First-principles data

gas-phase DEA pathway of SnO(OH) with SnO⁻ as the ionic fragment and OH as the neutral fragment by CCSD(T)//ωB97X-D3(BJ) (remark: not checked against measurements) -> thermochemical threshold at 0 K 1.13 eV
Ir(111), with a quarter layer of O in fcc hollows (2×2), C atom (in CF; bonded to F, and to O and Ir of the surface) of reacted CF2 (split into CF (on Ir and O) and F (on Ir)), coverage 0.98 per nm² by RPBE ΔSCF on r2SCAN+rVV10 geometries (remark: its lab check passed, but had no case like this; other products may be lower) -> BE(C 1s) relative to the Fermi edge with single-line experimental calibration 287.06 eV
wurtzite Al0.67Sc0.33N with Mg on 2.08% of the cation sites and O on 2.08% of the anion sites, stress-free, one quasi-random Al31Sc16MgN47O cell, single domain by r2SCAN+rVV10 (remark: not checked against measurements) -> stiffness coefficient C11 309 GPa, stiffness coefficient C12 151 GPa, stiffness coefficient C13 135 GPa, stiffness coefficient C33 198 GPa, stiffness coefficient C44 103 GPa
bare Pt(111) following hydrogen adsorption, 30.0 × 10¹⁴ cm⁻² H added, reaction 1/2 H2(g) → H(surface), 0.80 nm² supercell by r2SCAN+rVV10 (remark: this method missed its lab check; a rebuilt layer, which a real surface needn't reach; r2SCAN+rVV10's magnetism here may be an artefact) -> avg. reaction energy, zero to current coverage -0.27 eV, average reaction energy from 22.5 per nm² to this coverage 0.04 eV
hcp Ru(10-11) with 7.6 O atoms per nm², deposited at random and annealed, mean of 2 samples, cut with its top layer 0.34 Å above the next, 105 Å² surface cell by PBEsol + Boltzmann transport (remark: the same calculation in r2SCAN missed its lab check) -> diffusivity of surface scattering, 1 - p (0 if perfectly specular) 0.881, surface-scattering contribution to the resistivity–thickness product per surface, thick-film limit, averaged over current directions 7.98 μΩ cm nm, excess resistivity × film thickness per surface, thick-film limit, for current flow along [1-210] 8.07 μΩ cm nm, excess resistivity × film thickness per surface, thick-film limit, for current flow along [10-1-2] 7.89 μΩ cm nm
Si-Si scission by F⁻(aq) (Si model cluster: Si(SiH3)2F-SiH3), microsolvated by 3 extra waters, 1 mol/L etchant, associative route by DLPNO-CCSD(T)/CBS//B3LYP-D4 plus ωB97M-V/SMD solvation (remark: this method missed its lab check; no saddle was found, so a constrained structure stands in for it) -> relative Gibbs energy of TS1 (Si-F formation, 25 °C, separated reactants taken as zero) 37.8 kJ/mol, ΔG(TS2, Si–Si cleavage) vs. separated reactants at 25 °C 76.8 kJ/mol
Mg-Ta co-doped wurtzite GaN with 25% Mg and 12.5% Ta on the cation sites, unstressed, disorder represented by a single Ga30Mg12Ta6N48 quasirandom cell by GGA-PBEsol (remark: not checked against measurements) -> open-circuit longitudinal sound velocity along the c axis 6.60 km s⁻¹
gaseous Me2SO2, name: dimethyl sulfone by ωB97X-D3(BJ) -> zero-point vibrational energy 2.348 eV
interstitial O2 molecule in amorphous In-Ga-Zn oxide (In:Ga:Zn = 1:1:4), referenced to O2 gas with the Fermi level at the bottom of the conduction band, in the configuration beside a void that for defect charge 0 is triplet O2, one oxygen atom bonded to no metal and the other to zinc at 2.30 Å by HSE (remark: a learned potential made the glass; not checked against measurements, and a related check on crystals missed; without dispersion; one site in one model; includes a lasting rearrangement of the glass) -> formation energy at charge 0 1.24 eV, formation energy at charge -2 0.08 eV
an extra Cs atom in hydrogenated amorphous silicon nitride (SiN:H) with 20% H, charge +1, Fermi level at mid-gap, mean over cells' lowest sites by DD-PBE0 on r2SCAN geometries (remark: not checked against measurements; the glass is a bond-switching model; the glass settled further in some cells; the guest binds to a flaw of the glass in some cells) -> dissolution energy with respect to a free Cs atom -1.41 eV
gas-phase reaction Zr(NEtMe)(OMe)3 → Zr(NEtMe)(OMe)2 + OMe by PBE0-D3(BJ) -> R(Zr-O_LG) in the reactant, LG = leaving group 1.932 angstrom, sum of Wiberg-Mayer bond orders to the leaving ligand 0.93, relaxed force constant of the dissociating bond 359 N/m, total Bader charge of the departing ligand in the reactant complex -0.67 e, De (frozen fragment geometries) 496 kJ/mol
β-SiC, N_C-V_Si complex, 3C polytype, charge 0, spin 3/2, about C3v symmetry, nucleus: C with 4 Si at 1.88 to 1.90 Å, 2.91 Å from the atom with the most spin, mean of 3 alike by PBEsol on HSE06 geometries (remark: a state with opposed spins is lower; not HSE06's ground state) -> ¹³C Fermi contact term a 5.32 MHz, ¹³C anisotropic hyperfine parameter b (A∥ = a + 2b) 1.82 MHz, net spin within the atom's Voronoi cell 0.050 electrons
amorphous In-Ga-Zn-O (In:Ga:Zn = 3:1:2), O atom (bonded to 1 In, 1 Ga and 1 Zn at 1.89 to 2.10 Å) (the higher in coupling of 2 such), quenched structure 5, no defects by r2SCAN with semicore states (remark: such values missed their lab check; a learned potential made the glass) -> C_Q(¹⁷O) 4.76 MHz
reaction W(CF3)Cl5(g) + e⁻ → WCl5⁻(g) + CF3⁺(g) + e⁻ by r2SCAN-D4//ωB97X-D3(BJ) (remark: not checked against measurements) -> thermochemical threshold at 0 K 7.00 eV
cleavage of hydrogen from surface-bound CH3CH(CH3)NCCH2, with CH3C(CH3)NCCH2 and H both staying adsorbed, on NiSi2(111) terminated by silicon by optB88-vdW//rev-vdW-DF2 (remark: not checked against measurements) -> energy change of the surface reaction, each species adsorbed on its own 0.50 eV
wurtzite-structured Al0.67Sc0.33N(0001) thin film with nitrogen-terminated WN(0001) top and bottom electrodes shorted together, 8 cation layers thick, ordered alloy with zigzag minority-cation chains, NiAs-type WN strained to match the film, abrupt interfaces, single domain by TASK on r2SCAN+rVV10 geometries (remark: the same calculation in r2SCAN+rVV10 missed its lab check; an electrode reconstructed; a band edge is near the Fermi level in r2SCAN+rVV10, so carriers may spill into the film; includes any change in the interface's bonding) -> ΔφBn on switching P from pointing toward the electrode to pointing away from it -0.46 eV
amorphous InGaZnO4 with a low mass density of 4.75 g cm⁻³, O atom (neighbours Ga at 1.84 Å (which has 4 O), Zn at 1.98 Å (4 O), In at 2.11 Å (5 O); 3.14 Å from the defect) at an O vacancy (charge +2; the missing O was bonded to 2 In and 1 Ga; nearest metals In at 2.2 Å, Ga at 2.3 Å, Zn at 2.8 Å and In at 3.3 Å) by r2SCAN ΔSCF (remark: not checked against measurements; a learned potential made the glass; includes a lasting rearrangement of the glass; without the cell's charged background, about 0.2 eV higher per unit of positive charge) -> O 1s binding energy relative to the average for oxygen in the defect-free film 0.14 eV
Al vacancy on Al-terminated L12 Al3Zr(110), most stable termination, unreconstructed by r2SCAN + transition-state theory with r2SCAN vibrations (remark: this method missed its lab check on pure metals' adatoms) -> log10 D_defect (cm²/s) at 300 °C, ∥ [001] -10.2, log10 of the mass-transfer surface diffusivity δs·Ds in cm^3/s along [001] at 100 °C, stoichiometric composition -28.2, log10 of the mass-transfer surface diffusivity δs·Ds in cm^3/s along [001] at 300 °C, stoichiometric composition -21.7, log10 of the mass-transfer surface diffusivity δs·Ds in cm^3/s along [001] at 400 °C, stoichiometric composition -19.9
monoclinic HfO2 (P21/c, no. 14), B_Hf, charge +1, spin 1, about C1 symmetry, nucleus: O with 3 Hf at 2.21 to 2.28 Å and 2 O at 2.51 to 2.53 Å, with the most spin by r2SCAN on HSE06 geometries (remark: a lower, rearranged state exists) -> ¹⁷O quadrupolar coupling constant CQ -12.5 MHz, net spin within the atom's Voronoi cell 0.744 electrons
AlNi8Lu3 (P63/mmc, no. 194), structure optimized with r2SCAN by HSE06 + Boltzmann transport with a constant relaxation time (remark: the same calculation in r2SCAN missed its lab check on Hall coefficients for a constant mean free path) -> ordinary low-field Hall coefficient RH for B ∥ a at 295 K (negative for electrons) -1.92 ×10⁻¹⁰ m³/C, 295 K low-field ordinary Hall coefficient (B along c, electrons negative, holes positive) 3.97 ×10⁻¹⁰ m³/C, direction-averaged ordinary low-field Hall coefficient RH at 295 K (negative for electrons) 0.042 ×10⁻¹⁰ m³/C
beta-Ga2O3 (C2/m), Cu on Ga's site, charge -1, spin 1/2, on the Ga site with 6 O at a mean 2.00 Å, about C1 symmetry, nucleus: Ga with 4 O at 1.82 to 1.88 Å, 3.32 Å from the atom with the most spin, mean of 2 alike by HSE (remark: the isotropic part lacks core polarization) -> gallium-69 hyperfine parameter along the principal axis of weakest coupling 10.5 MHz, intermediate-magnitude principal value of the ⁶⁹Ga hyperfine tensor 11.3 MHz, ⁶⁹Ga principal hyperfine coupling constant (largest in magnitude) 15.5 MHz
*Mo(CH2CHCH) → *Mo + *CH2CHCH on Mo(110) by rev-vdW-DF2 (remark: this method puts whole depositions too far uphill) -> energy change of the surface reaction, each species adsorbed on its own -0.27 eV
a 4-atom Pt cluster on Si(111), with one CH3 on each top Si atom, lowest form found, unreacted with the surface by GGA-PBEsol (remark: the same calculation in r2SCAN+rVV10 missed its lab check; includes a reaction with the surface; rests on an intact structure that is metastable against reacting with the surface) -> average adatom–adatom binding energy per atom of the cluster, isolated-adatom reference (positive = attractive) -0.91 eV
a-InZnO (In:Zn = 5:1), In atom (bonded to 6 O; 3.91 Å from the defect) (the lower in coupling of 2 such) at an O vacancy holding two H (charge 0; as two H on metals; the missing O was bonded to 4 In and 1 Zn; nearest metals Zn at 1.7 Å, In at 2.4 Å, In at 2.6 Å, In at 2.7 Å and In at 2.7 Å) by HSE06 on r2SCAN geometries (remark: such values missed their lab check, which had only other elements; a learned potential made the glass) -> QCC C_Q for In-115 -249 MHz
amorphous In-Ga-Zn-O (In:Ga:Zn = 2:3:1), O atom (bonded to 2 In and 2 Ga; 3.99 Å from the defect) at interstitial H (charge -1; as H on metal; nearest metals Ga at 1.8 Å, In at 2.0 Å, Ga at 2.8 Å, Ga at 3.0 Å and Ga at 3.2 Å) by r²SCAN (remark: not checked against measurements; a learned potential made the glass; usually not the lowest form at this charge; without the cell's charged background, about 0.2 eV higher per unit of positive charge; with the core hole its sign may differ) -> ΔEB(O 1s, initial state) with respect to the pristine-film O average 0.12 eV, initial-state ΔBE(O 1s) vs. the same atom without the defect -0.09 eV
(100)-oriented Si0.5Ge0.5 with every surface dimer passivated as Si–OH and Ge–H, on alternate sides of the dimer row, etch step (*Ge)2(*GeH)Si(OH) + HF(g) + HF(g) → (*Ge)2(*GeH)SiF + HF(g) + H2O(g) (HF replacing OH, with a second HF as the proton's relay), fourfold-coordinated Si, initially 1.66 Å from O and 2.39/2.39/2.46 Å from its Ge neighbors, 1.66 Å bond dissociates, 1.22 nm² simulation cell by transition-state theory on r2SCAN+rVV10 (remark: this method missed its lab check on barriers; one random arrangement of the alloy) -> log base 10 of the per-second reaction rate constant of the adsorbed species at 25 °C -0.6, log base 10 of the per-second reaction rate constant of the adsorbed species at 250 °C 4.6, log base 10 of the per-second reaction rate constant of the adsorbed species at 600 °C 7.4
SiCl2CH2CHCH2 on the Ni/Si-terminated (111) surface of NiSi by rev-vdW-DF2 (remark: this method missed its lab check) -> E_f (vs. CH4(g), SiH4(g), HCl(g), H2(g)) -1.01 eV
one Ir atom on free-standing graphene with a divacancy whose 4 rim atoms are replaced by O by HSE06+rVV10 on r2SCAN+rVV10 geometries (remark: not checked against measurements; a lower state that displaces an atom of the sheet isn't counted) -> energy barrier for passing through the monolayer from its lowest-energy site 2.02 eV
gas-phase reaction [InCl2(NH2)]2 → 2 InCl2(NH2) by a collision-limit estimate on PBE0-D3(BJ) (remark: not checked against measurements) -> upper-limit estimate of log10(k∞ / s⁻¹) at T = 200 °C -5.1, upper-limit estimate of log10(k∞ / s⁻¹) at T = 300 °C -0.5, upper-limit estimate of log10(k∞ / s⁻¹) at T = 400 °C 2.8
incorporated water (one molecule, as H2O or two hydroxyls) in amorphous In-Ga-Zn-O with [In]:[Ga]:[Zn] = 1:1:2, at a site beside a void where it rests at charge 0 as two hydroxyls, with O bonded to Zn at 1.92 Å, Zn at 2.08 Å, In at 2.35 Å, and O bonded to Ga at 1.83 Å, Zn at 1.97 Å, Fermi level at the conduction band minimum, against water vapour by HSE (remark: a learned potential made the glass; not checked against measurements, and a related check on crystals missed; without dispersion; one site in one model) -> formation energy at charge 0 -1.42 eV
gas-phase reaction MnCl2 → MnCl + Cl by CCSD(T)//PBE0-D3(BJ) -> bond dissociation energy at 298 K (as an enthalpy) 432.7 kJ/mol
SiI2 on Si-terminated TaSi2(10-12) by rev-vdW-DF2 (remark: this method missed its lab check on binding energies; some starts fell apart, so it may be short-lived) -> harmonic Gibbs free energy of adsorption at 10 Pa and 200 °C -0.91 eV, harmonic Gibbs free energy of adsorption at 10 Pa and 300 °C -0.65 eV, harmonic Gibbs free energy of adsorption at 10 Pa and 400 °C -0.38 eV